When Cs2BaGe4 (cesium barium germanide) (space group P-4m2) is calculated with HSE06, the theoretical bandgap energy is 0.00 eV.

We ran r2SCAN on Li3O7 (space group Imm2) and found that its theoretical bandgap energy is 0.00 eV.

When ThCo2P2 (space group P4/nmm) is calculated with r2SCAN, the theoretical bandgap energy is 0.00 eV.

We ran HSE06 on PdO(OH) (space group P21) and found that its theoretical bandgap energy is 1.07 eV.